Calculated properties

Q: What does r²SCAN give for a cadmium-on-hafnium substitution in baddeleyite-type hafnia (net spin 0 μB at charge 0 and 1 μB at charge -1) (remark: one charge is never the lowest (negative U); such energies were too low in their lab check)?
A: The vertical emission energy if radiative (electron capture at charge 0) is 0.15 eV.